First-principles data

| Crystal | Case | Functional | Remark | Result |
|---|---|---|---|---|
| amorphous SiO2 surface at a coverage of 4.1 OH per nm² | C atom (in a molecule with no bond to the surface; bonded to 2 H, O and C) of intact adsorbed BuOH, surface coverage 0.69 nm⁻² | HSE06 ΔSCF on r²SCAN+rVV10 geometries | its lab check passed, but had no case like this; one small patch, and a learned potential made the glass; the surface is metastable, as it has a lower form | core-level C 1s binding energy (from the vacuum level of the adsorbate-free surface, calibrated to one measured line) 291.98 eV |
| bare NiSi(010), in the setting Pnma, whose b is the shortest axis | C atom (bonded to 3 C) of intact adsorbed Pt(MeCp)Me3, coverage 0.89 per nm² | PBEsol ΔSCF on r²SCAN+rVV10 geometries | its lab check passed, but had no case like this; the thin slab distorts; the surface is metastable, as it has a lower form; partly dissociated, with a bond stretched by over 18%; at best metastable, as a reacted form is lower | core-level C 1s binding energy (from the Fermi level, calibrated to one measured line) 284.50 eV |
| adsorbate-free Mo (110) facet | C atom (in C2H5; bonded to 3 H and C, and to Mo of the surface) of the adsorbed product of the step ZnEt2 → ZnEt* + Et*, surface coverage 0.89 nm⁻² | r²SCAN ΔSCF on r²SCAN+rVV10 geometries | its lab check passed, but had no case like this; the product may have lower forms | core-level C 1s binding energy (from the Fermi level, calibrated to one measured line) 284.97 eV |
| amorphous HfO2 with 6.7 OH per nm² | C atom (bonded to H, O and 2 C) of intact adsorbed AlMe2(OiPr), coverage 0.84 per nm² | HSE06 ΔSCF on r²SCAN+rVV10 geometries | its lab check passed, but had no case like this; one small patch, and a learned potential made the glass | core-level C 1s binding energy (from the vacuum level of the adsorbate-free surface, calibrated to one measured line) 290.86 eV |
| bare amorphous InGaZnO4 substrate | C atom (in C9H17N2Zr; bonded to 3 H and N; one of 4 alike) of reacted ZrCp(NMe2)3 (split into C9H17N2Zr (on O and Zn) and C2H6N (on Ga)), surface coverage 0.86 nm⁻² | r²SCAN ΔSCF on r²SCAN+rVV10 geometries | its lab check passed, but had no case like this; one small patch, and a learned potential made the glass; other products may be lower | core-level C 1s binding energy (from the vacuum level of the adsorbate-free surface, calibrated to one measured line) 291.61 eV |
| Ru(0001), with a quarter layer of O in hcp hollows (2×2) | C atom (bonded to H, C and S, and to Ru of the surface) of intact adsorbed thiophene, coverage 0.99 per nm² | RPBE ΔSCF on r²SCAN+rVV10 geometries | its lab check passed, but had no case like this; partly dissociated, with a bond stretched by over 18%; a bond of the surface opens | core-level C 1s binding energy (from the Fermi level, calibrated to one measured line) 284.09 eV |
| bare β-Si3N4 (0001) surface | C atom (in C4H11NSi; bonded to 3 H and Si) of reacted SiMe3(NMe2) (split into C4H11NSi (on N and Si), H (on N) and CH3 (on Si)), surface coverage 0.67 nm⁻² | r²SCAN ΔSCF on r²SCAN+rVV10 geometries | its lab check passed, but had no case like this; the surface is metastable, as it has a lower form; other products may be lower | core-level C 1s binding energy (from the vacuum level of the adsorbate-free surface, calibrated to one measured line) 290.33 eV |
| clean (110)-oriented RuAl surface | C atom (bonded to O and Mo, and to 2 Ru and Al of the surface; one of 2 alike) of intact adsorbed Mo(CO)6, surface coverage 1.00 nm⁻² | PBEsol ΔSCF on r²SCAN+rVV10 geometries | its lab check passed, but had no case like this; at best metastable, as a reacted form is lower | core-level C 1s binding energy (from the Fermi level, calibrated to one measured line) 285.43 eV |
| amorphous Al2O3 surface at a coverage of 7.2 OH per nm² | C atom (in C2H6In; bonded to 3 H and In; one of 2 alike) of reacted InMe3 (split into C2H6In (on O) and CH3 (on Al)), surface coverage 0.90 nm⁻² | HSE06 ΔSCF on r²SCAN+rVV10 geometries | its lab check passed, but had no case like this; one small patch, and a learned potential made the glass; the surface is metastable, as it has a lower form; other products may be lower | core-level C 1s binding energy (from the vacuum level of the adsorbate-free surface, calibrated to one measured line) 288.57 eV |
| 4H-SiC(0001) surface with one OH bonded to each topmost Si atom | C atom (bonded to 3 H and C; one of 3 alike) of intact adsorbed AlEt3, surface coverage 1.02 nm⁻² | r²SCAN ΔSCF on r²SCAN+rVV10 geometries | its lab check passed, but had no case like this; an idealized termination | core-level C 1s binding energy (from the vacuum level of the adsorbate-free surface, calibrated to one measured line) 288.68 eV; core-level C 1s binding-energy shift (relative to the substrate's own line) 1.02 eV; initial-state part of the C 1s shift (relative to the substrate's own line) -0.96 eV; final-state (screening) part of the C 1s shift (relative to the substrate's own line) 1.98 eV |
| gaseous isocyanic acid (HNCO) | C atom (bonded to O and N), isolated gas-phase molecule | RPBE ΔSCF on r²SCAN+rVV10 geometries | - | core-level C 1s binding energy (from the vacuum level, calibrated to one measured line) 295.47 eV; core-level C 1s binding-energy shift (relative to C bonded to 4 H in gaseous CH4) 4.63 eV |
| Si(100)-(2×1), with one OH and one H on each dimer, and every OH on the same side of the row | C atom (in a molecule with no bond to the surface; bonded to H and 2 C; one of 5 alike) of intact adsorbed aniline, coverage 0.85 per nm² | HSE06 ΔSCF on r²SCAN+rVV10 geometries | - | core-level C 1s binding energy (from the vacuum level of the adsorbate-free surface, calibrated to one measured line) 289.26 eV |